Calculated properties

We ran RPBE on scandium orthotantalate (ScTaO₄) (No. 115) and found that its computed smallest valence-to-conduction band gap at the same k-point is 2.930 eV.

When YSeH (No. 187) (+1.2% uniaxial strain along [11-20]) is calculated with GW (G₀W₀@PBE), the computed smallest valence-to-conduction band gap at the same k-point is 2.895 eV.